First-principles data

Q: What does ωB97X-D3(BJ) give for the gas-phase ligand exchange Ir(acac)(cod) + SiH3N(CH3)2 → Ir(N(CH3)2)(cod) + SiH3OC(CH3)(CHC(CH3)(O)) (acac: acetylacetonate, cod: 1,5-cyclooctadiene)?
A: The reaction entropy ΔS_r (298 K, 1 bar) is 17.4 J/(mol K) and the change in zero-point energy on reaction is -3.1 kJ/mol.

Q: What does LC-ωPBE-D3(BJ)/SMD//B3LYP-D4 give for Hf–O bond cleavage in Hf(OH)3-OHf(OH)3 (HfO2 cluster model) by HO2⁻ in aqueous solution with the anion's O–O bond left intact (3 further explicit waters, etchant at 1 mol/L, a path on which the metal first binds the new group) (remark: this method missed its lab check; in ωB97M-V/SMD it lies below a neighboring minimum, so is no barrier from that side; includes the metal's uptake of water; the metal may hold too few waters; forms with a further bridge, which can be much lower, were left out)?
A: The Gibbs free energy of TS3 (H transfer) relative to the separated reactants at 25 °C is -150.6 kJ/mol.

Q: What does PBEsol ΔSCF on HSE06 geometries give for an O atom (bonded to 2 Si at 1.64 Å with an angle of 137°; 3.6 Å from the defect's centre; 4.7 Å into the amorphous SiO2 from the other interface) at interstitial C (charge 0; 5.7 Å into the amorphous SiO2 from the interface) in a stack of heterostructure of SiO2 on 4H-SiC with (1-100) substrate orientation (remark: atoms' shifts narrowly missed their lab check; one small model of the interface)?
A: The O 1s binding energy shift relative to the average inside the defect-free amorphous SiO2 is 0.13 eV, the initial-state O 1s CLS vs. the mean line of the defect-free a-SiO2 interior is 0.14 eV and the core-hole relaxation contribution to the O 1s chemical shift vs. the defect-free a-SiO2 interior average is -0.01 eV.

Task: estimate the LC-ωPBE-D3(BJ)/SMD//B3LYP-D4 with no outer waters result for the aqueous conversion of [Ce(C4H4O6)(OH)(H2O)5] (distorted pentagonal bipyramidal, doublet, ligand bound by 1 carboxyl O, protonated at alcohol O ×2) to [Ce(C4H4O6)(OH)(H2O)4] (dodecahedral, doublet, ligand bound by 1 alcohol OH and 2 carboxyl O, protonated at alcohol O and coordinated alcohol O) (balanced by liquid water; ligand, in any protonation state: L-tartrate) (remark: not checked against measurements).
Answer: standard free energy change ΔG° at 25 °C -1.1 kJ/mol

Q: What does RPBE on r²SCAN+rVV10 geometries give for a metal-ferroelectric-metal stack of (111)-oriented Pca2_1 Hf0.5Zr0.5O2 and Pt(111) electrodes at zero bias (6 cation planes thick, ordered alloy, fcc Pt strained to fit the film, abrupt single-domain model, polarization counted from cubic fluorite, with 1/2 N added for each outermost cation at its top interface, polarized away from the top interface) (remark: not checked against measurements; an electrode reconstructed; an electrode reconstructed in the reference capacitor)?
A: The change in electron barrier height at the top interface relative to the stoichiometric interface is 0.43 eV.

Task: estimate the r²SCAN+rVV10 result for the short-circuited TiB2(0001)/Pca2_1-ZrO2(001)/TiB2(0001) heterostructure with each electrode terminated by its B plane (8 cation planes thick, AlB2-type TiB2 strained to fit the film, abrupt single-domain model, polarization counted from cubic fluorite, at the interface that the polarization points toward) (remark: not checked against measurements; the film reconstructed here).
Answer: distance along the interface normal from the film's last cations to the 1st electrode layer 2.25 Å, buckling of the interfacial electrode plane 0.41 Å, net Bader charge on the half of the electrode adjacent to the interface -1.13 e/nm², average Bader charge of the film's outermost O atoms -1.37 e and signed distance from the film's outermost cation plane to its outermost oxygen atom (outward positive) 0.60 Å

Task: estimate the r²SCAN result for Nb diffusion by exchange with a vacancy in vanadium nitride (P-6m2, hexagonal) (on V's site, paired with a vacancy of V) (remark: not checked against measurements).
Answer: vacancy–solute binding energy, positive for attraction 0.65 eV

Q: What does HSE06 ΔSCF on r²SCAN+rVV10 geometries give for an F atom (bonded to 2 Hf of the surface) of reacted HF (split into F (on Hf) and H (on Cl)) on Cl-covered m-HfO2(-111) surface with 2.3 nm⁻² terminal and 6.9 nm⁻² bridging Cl (coverage 0.76 per nm²) (remark: not checked against measurements; other products may be lower)?
A: The F 1s core-level shift (CLS) from the line of F bound to H in gas-phase HF is -3.14 eV.